Simulation summary

the Ni5Sn (11-2) surface (C2/m, monoclinic) was studied in RPBE, where its ΔE_H (RPBE) equals -0.59 eV.